[r²SCAN+rVV10 with HSE06 band edges] V2B3(010) (Cmcm) on top of Mg2Si(110) (Fm-3m) (remark: this method failed a lab check: a barrier's change between two metals on one substrate): φ_Bn = 0.06 eV, φ_Bp = 0.48 eV
[DFT (r2SCAN)] RuAl/4H-SiC(000-1) interface: interface energy E_int = 2.06 J m-2
[HSE06+SOC] Cd0.125Mg0.875Se0.875Te0.125/GaSb on a (110) GaSb substrate (remark: this method failed a lab check: barrier for electrons): electron barrier from Cd0.125Mg0.875Se0.875Te0.125 into GaSb = -0.040 eV
[r²SCAN+rVV10] Pm-3m BaMoO3(111) on Cm AlGa3N4(010) [wurtzite (11-20)]: minimum interfacial distance = 1.86 Å, interface dipole potential step ΔV = -0.16 eV
[DFT (r2SCAN)] copper aluminum diselenide (CuAlSe2) (I-42d) (remark: a coarse k-mesh leaves it low): electronic dielectric constant = 6.8 [lab value: electronic permittivity = 6.3 (298 K, from refractive index squared)]
[hybrid DFT (HSE06)] F interstitial at the NiGe(101)/Ge(111) interface, incorporated dose: 1.79x10^14 at/cm2 (remark: another sort of site lies lower; a coarse k-mesh; an idealized interface; the same calculation in r2SCAN failed its lab check): ΔΦ_Bn (doped − undoped) = 0.17 eV
[r²SCAN+rVV10] Mg2Si(110) (Fm-3m)/AgInTe2(110) (I-42d): ideal work of separation = 1.30 J m-2, minimum interfacial distance = 2.49 Å, interface dipole potential step ΔV = -0.48 eV
[DFT (r2SCAN)] LuSi/Si(001) interface, with segregated Te: interface energy E_int = 1.06 J m-2
[r²SCAN with HSE06 band edges] Ta/InAs(001) interface (remark: this method failed a lab check: a barrier's change between two contacts on one III–V crystal; this method failed a lab check: a barrier's change between two nitrides or other such compounds on Si or Ge): φ_Bn = -0.47 eV, φ_Bp = 0.72 eV
[DFT (r2SCAN)] Sr/GaP(110) interface: interface energy E_int = -1.52 J m-2
[r²SCAN+rVV10 with HSE06 band edges] PdF4(100) (Fdd2)/AlN(11-20) (P63mc): hole barrier from PdF4 into AlN = -0.77 eV, electron barrier from AlN into PdF4 = -3.46 eV
[r²SCAN+rVV10 with HSE06 band edges] ScSi(111) (Cmcm) on top of 4H SiC(11-20) (remark: this method failed a lab check: a barrier's change between two metals on one substrate): φ_Bn = 1.69 eV, φ_Bp = 1.46 eV
[r²SCAN+rVV10] Cu2GeS3(010) (Cc)/As2Te3(001) (C2/m): ideal work of separation = 0.33 J m-2, minimum interfacial distance = 2.46 Å, interface dipole potential step ΔV = 0.45 eV
[r²SCAN+rVV10] W0.75Mo0.25Te2/HfS2 vdW heterojunction (remark: unreliable, as it has next to no gap): areal binding energy = 15.79 meV/Å^2, interlayer distance = 3.595 Å, potential step due to the interface dipole = -0.166 eV
[HSE06+SOC] Ga0.0625In0.9375P/In0.9375Al0.0625As0.5P0.5 on a (001) InP substrate: electron barrier from Ga0.0625In0.9375P into In0.9375Al0.0625As0.5P0.5 = -0.148 eV, hole barrier from Ga0.0625In0.9375P into In0.9375Al0.0625As0.5P0.5 = -0.246 eV, computed band gap of Ga0.0625In0.9375P = 1.365 eV, computed band gap of In0.9375Al0.0625As0.5P0.5 = 0.972 eV
[r²SCAN+rVV10 with HSE06 band edges] YbHg(111) (Pm-3m) on top of MgAl2C2(0001) (P-3m1) (remark: this method failed a lab check: a barrier's change between two metals on one substrate): φ_Bn = 1.47 eV, φ_Bp = 1.06 eV